We ran r2SCAN molecular dynamics on one impact of a neutral 35 eV Ar atom on bare amorphous Al2O3 (incident along the normal, on a line that passes 0.79 Å from O 0.6 Å below the top and 0.88 Å from Al 1.2 Å below the top, slab at 0 K) (remark: one trajectory, not a mean; a learned potential made the glass) and found that its final kinetic energy Ek of the atoms left behind after a 256 fs simulation is 9.32 eV, its final ΔE_pot (t = 256 fs) is 11.31 eV and its energy lost to the surrounding solid (modeled as damping) by the end of the simulation at 256 fs is 12.89 eV. We ran r2SCAN molecular dynamics on one impact of a neutral 50 eV Ar atom on β-Si3N4(0001) with 6.0 NH2 and 6.0 NH per nm², after adding 5.3 HCl per nm² (incident along the normal, aimed at a point 0.1 Å from the highest Si atom, on a line that passes 1.22 Å from H 4.1 Å above the top and 0.33 Å from H 3.1 Å above the top, slab at 0 K) (remark: the total energy wasn't well conserved; one trajectory, not a mean) and found that its final kinetic energy Ek of the atoms left behind after a 392 fs simulation is 13.63 eV, its final ΔE_pot (t = 392 fs) is 13.19 eV and its energy lost to the surrounding solid (modeled as damping) by the end of the simulation at 392 fs is 18.87 eV.